DFT results

gaseous Ir(acac)(chd) (name: (acetylacetonato)(1,3-cyclohexadiene)iridium) was studied in ωB97M-V//ωB97X-D3(BJ), where its change in the cation's energy on relaxing from the neutral's geometry equals -0.20 eV.

Within optB88-vdW//rev-vdW-DF2, bromine transfer from adsorbed Ta(NH2)Br3 to the N-terminated ε-TaN(10-11) surface to form adsorbed Ta(NH2)Br2 (remark: this method puts whole depositions too far uphill) is found to have a reaction energy (each species adsorbed separately) of -0.62 eV.

GaN in the flat-layer P6_3/mmc-type hexagonal structure (planarity imposed), with Zn on 16.7% and Zr on 16.7% of cation sites (stress-free, one quasi-random Ga32Zn8Zr8N48 cell) was studied in r²SCAN+rVV10 (remark: not checked against measurements), where its energy relative to the wurtzite phase equals 278.6 meV per formula unit.

the (110) face of tantalum with one antimony atom incorporated substitutionally in its first atomic layer was studied in rev-vdW-DF2 (remark: this method missed its lab check on pure metals), where its substitution energy (Sb taken from gaseous SbH3 minus 3/2 H2, Ta returned to solid Ta) equals -3.20 eV and its segregation energy (from the like site 4.6 Å deep, negative if this site is favored) equals -1.55 eV.

Within DFT (r2SCAN), a peroxide center from intrinsic hole trapping (q = +2) in amorphous indium-gallium-zinc oxide with a metal atom ratio of 5:1:6 (on atoms within a few Å of an O site at the top of the valence band, originally bonded to Ga at 1.90 Å, Zn at 1.95 Å, Zn at 2.07 Å, In at 2.33 Å, Fermi level at the conduction band minimum, against the perfect film) (remark: a learned potential made the glass; not checked against measurements, and a related check on crystals missed; one site in one model; the holes would rather be in the valence band) is found to have a formation energy (charge +2) of 2.58 eV.

the gas-phase ion-pair formation e⁻ + MoCl3(PMe3) → MoCl3⁻ + PMe3⁺ + e⁻ was studied in PBE0-D3(BJ)//ωB97X-D3(BJ) (remark: not checked against measurements; a ground state's spin is unsure), where its thermochemical threshold energy at 0 K equals 6.74 eV.

Within RPBE//rev-vdW-DF2, Mo(C6H6)2(NH3) bound to the (001) face of β-Mo2N terminated by both molybdenum and nitrogen (remark: the same calculation in rev-vdW-DF2 missed its lab check) is found to have a formation energy (against Mo(s), CH4(g), NH3(g) and H2(g)) of 14.44 eV.

interstitial hydrogen in amorphous gallium zinc oxide (Ga:Zn = 1:1) (mean over sites) was studied in DD-PBE0 (remark: a learned potential made the glass; not checked against measurements; leaves out levels buried in the valence band, so may be too shallow; some of its traps are shallow in r2SCAN, and may ionise in a larger cell), where its filled Kohn-Sham defect level relative to the conduction band minimum (charge -1, as a hydroxyl beside two trapped electrons) equals -2.77 eV.

Within r²SCAN+rVV10, GaN (wurtzite), Si content 12.5% of cation sites, compensating cation vacancies 4.17% of cation sites (stress-free, one quasi-random Ga40Si6N48 cell) (remark: this method missed its lab check) is found to have an optical permittivity perpendicular to c of 5.17 and an optical permittivity along c of 5.34.

(3-aminopropyl)triethoxysilane adsorbed on α-cristobalite SiO2(101) with 2.4 OSiMe3 and 2.4 OH per nm² (coverage 0.61 per nm², intact) was studied in HSE06-D3//r²SCAN+rVV10 (remark: not checked against measurements; one of several forms of this termination), where its adsorption energy (negative if bound) equals -1.44 eV.

Within HISS, an O vacancy near the interface in ZrO2/SiO2/Si(001) (2.2 Å into the amorphous SiO2 from interface 1, the upper (001) face of Si against SiO2, at a site bonded to 2 Si) (remark: one site in one model; shallow levels aren't counted) is found to have a stable charge across the gap of Si of 0.00 e.

Within ωB97X-D3(BJ), the initial complex formed between WCl5 and HCOOH in the gas phase before protolytic cleavage to W(HCOO)Cl4 and HCl (doublet) is found to have an entropy at 298 K and 1 bar relative to the separated reactants of -160.2 J/(mol K), a total Hirshfeld charge on the first reactant's atoms of -0.17 e and a net spin population on the first reactant's atoms of 0.97.